Relaxed structures from a DFT study of these cases:
- bulk polar (Pca21) ZrO2; stress-free
- bulk rock-salt TiC; stress-free
- a shorted capacitor of polar (Pca21) ZrO2 (001) between C-ended TiC(111) electrodes; 8 cation planes thick, rock-salt TiC strained to fit the film, single domain

They can include metastable forms, forms that only their symmetry keeps from distorting, and reference structures, such as a clean host or a free molecule. Many lattices were held, and may come from another functional. Learned potentials proposed many of the starting structures, and made any amorphous part.

A periodic stack of film and electrode (40 C, 96 O, 30 Ti and 48 Zr atoms), relaxed in r2SCAN+rVV10 with its third lattice vector free:
214
Lattice="5.2694 0 0 0 15.1772 0 -1.1201 0.3397 28.9167" pbc="T T T"
Zr 5.165 5.078 0.002
Zr 2.552 12.74 0.049
Zr 2.571 7.576 0.07
Zr 2.472 2.404 0.281
O 0.586 1.756 0.427
Zr 5.084 15.082 0.435
O 3.2 0.59 0.452
O 0.841 11.707 0.621
O 3.448 11.093 0.741
O 3.52 5.938 0.858
O 0.866 6.594 0.852
O 4.07 3.542 1.137
O 1.374 4.05 1.19
O 4.143 8.629 1.227
O 1.485 9.059 1.222
O 1.415 14.032 1.338
O 3.929 13.562 1.481
O 4.824 0.618 2.523
O 2.187 1.823 2.511
Zr 0.236 2.563 2.557
Zr 2.861 4.917 2.575
Zr 0.226 7.632 2.578
Zr 2.847 9.984 2.554
Zr 0.228 12.662 2.639
Zr 2.858 15.048 2.694
O 4.665 10.917 3.214
O 4.632 5.925 3.294
O 2.017 6.65 3.261
O 2.017 11.688 3.259
O 3.945 3.527 3.783
O 1.365 4 3.807
O 3.912 8.604 3.802
O 1.29 8.999 3.808
O 4.055 13.586 3.935
O 1.322 14.055 3.873
O 3.252 0.697 4.732
O 0.614 1.719 4.714
Zr 2.48 2.546 5.065
Zr -0.12 4.889 5.1
Zr 2.533 7.604 5.095
Zr -0.109 9.973 5.098
Zr 2.522 12.695 5.149
Zr -0.132 15.055 5.135
O 3.377 5.881 5.798
O 0.743 6.63 5.776
O 3.366 10.933 5.756
O 0.721 11.71 5.77
O 4.097 8.585 6.346
O 1.459 8.989 6.347
O 4.064 3.497 6.356
O 1.34 3.962 6.378
O 3.953 13.625 6.437
O 1.419 14.081 6.395
O 4.698 0.758 7.134
O 2.062 1.65 7.11
Zr 0.243 2.547 7.635
Zr 2.863 4.867 7.627
Zr 0.221 7.593 7.612
Zr 2.855 9.975 7.616
Zr 0.218 12.701 7.645
Zr 2.863 15.041 7.664
O 4.629 5.878 8.349
O 2.005 6.608 8.313
O 4.654 10.935 8.275
O 2.011 11.71 8.298
O 3.943 3.501 8.925
O 1.415 3.951 8.942
O 3.919 8.584 8.873
O 1.286 8.973 8.875
O 1.31 14.076 8.922
O 4.053 13.625 8.957
O 3.322 0.78 9.621
O 0.696 1.624 9.606
Zr 2.536 7.591 10.133
Zr -0.108 9.973 10.126
Zr 2.496 2.55 10.198
Zr -0.119 4.871 10.179
Zr 2.503 12.694 10.173
Zr -0.13 15.024 10.197
O 3.351 10.927 10.772
O 0.719 11.703 10.833
O 0.76 6.598 10.858
O 3.413 5.906 10.953
O 4.101 8.591 11.398
O 1.467 8.958 11.395
O 4.063 3.51 11.493
O 1.327 3.962 11.508
O 3.949 13.615 11.489
O 1.413 14.072 11.455
O 4.664 0.796 12.102
O 2.027 1.615 12.113
Zr 0.201 7.584 12.645
Zr 2.845 9.996 12.624
Zr 0.241 2.538 12.745
Zr 0.214 12.667 12.722
Zr 2.862 15.023 12.711
Zr 2.889 4.866 12.759
O 4.64 10.916 13.302
O 2.048 11.744 13.288
O 1.943 6.549 13.461
O 4.609 5.947 13.572
O 3.877 8.621 13.914
O 1.254 8.925 13.919
O 4.05 13.631 14.04
O 1.31 14.106 14.004
O 3.994 3.52 14.086
O 1.448 3.938 14.072
O 3.33 0.816 14.558
O 0.678 1.592 14.602
Zr 2.605 7.566 15.156
Zr -0.12 9.888 15.207
Zr 2.448 12.712 15.196
Zr 2.503 2.532 15.288
Zr -0.174 15.03 15.275
Zr -0.125 4.835 15.381
O 0.656 11.761 15.558
O 3.334 11.013 15.936
O 3.446 5.857 15.982
O 4.188 8.362 16.361
O 1.592 8.937 16.35
O 0.988 6.338 16.527
O 1.24 3.809 16.609
O 3.751 13.606 16.615
O 1.207 13.925 16.667
O 3.95 3.58 16.759
O 1.803 1.403 16.914
O 4.377 0.777 17.004
Zr -0.18 12.272 17.388
O -0.12 10.237 17.455
Zr 2.515 5.177 17.685
Zr 3.042 9.735 17.721
Zr 0.159 2.293 17.781
Zr 0.502 7.989 17.909
Zr 2.633 15.03 17.856
C 2.994 7.481 18.388
C 2.252 12.228 18.938
C 3.438 11.615 18.987
C 2.62 2.906 19.096
C 3.679 2.149 19.349
C 1.451 3.528 19.29
C 3.833 8.022 19.281
C 1.061 12.644 19.272
C 1.1 0.48 19.493
O 1.085 6.424 19.47
C 1.22 9.429 19.461
O 3.748 5.084 19.559
O 3.71 14.283 19.557
Ti -0.586 0.486 20.627
Ti -0.595 6.455 20.727
Ti 2.04 8.028 20.721
Ti -0.512 9.45 20.656
Ti 1.976 10.953 20.674
Ti -0.684 12.667 20.657
Ti 1.97 14.226 20.711
Ti 1.948 1.919 20.824
Ti -0.661 3.534 20.783
Ti 2.031 5.038 20.797
C 0.243 11.086 21.804
C 2.866 0.471 21.932
C 0.212 2.013 21.921
C 0.265 5.014 21.915
C 2.915 6.526 21.909
C 0.281 8.024 21.892
C 2.923 9.533 21.873
C 2.899 12.602 21.861
C 0.226 14.129 21.862
C 2.902 3.515 21.951
Ti 1.151 9.567 23.146
Ti 3.793 11.075 23.082
Ti 1.155 12.599 23.086
Ti 3.76 14.14 23.146
Ti 1.107 0.472 23.184
Ti 3.758 1.975 23.179
Ti 1.135 3.508 23.217
Ti 3.753 5.018 23.203
Ti 1.149 6.54 23.189
Ti 3.783 8.048 23.161
C -0.623 0.458 24.419
C -0.585 9.574 24.413
C 2.048 11.121 24.414
C -0.608 12.584 24.39
C 2.043 14.107 24.409
C 1.98 1.993 24.47
C -0.64 3.479 24.452
C 2.007 5.028 24.472
C -0.659 6.538 24.45
C 2.041 8.046 24.47
Ti 0.154 5.003 25.548
Ti 0.273 8.041 25.535
Ti 0.314 14.081 25.506
Ti 2.845 0.52 25.634
Ti 2.905 9.605 25.6
Ti 0.244 11.171 25.569
Ti 2.894 12.563 25.611
Ti 0.175 1.98 25.677
Ti 2.91 3.451 25.684
Ti 2.894 6.496 25.686
O 3.737 2.001 26.665
O 3.76 4.925 26.796
O 3.953 11.238 26.753
O 1.227 12.536 26.771
C 1.082 0.367 26.873
C 3.942 8.281 27.033
C 4.041 14.354 27.041
C 1.158 3.646 27.092
C 1.003 9.417 27.056
C 0.995 6.238 27.175
C 1.2 4.955 27.376
C 0.004 14.962 27.434
C -0.154 8.76 27.582
C 2.178 9.69 27.62
O 3.298 7.271 27.663
O 3.323 13.753 28.035
Zr 3.979 10.411 28.899
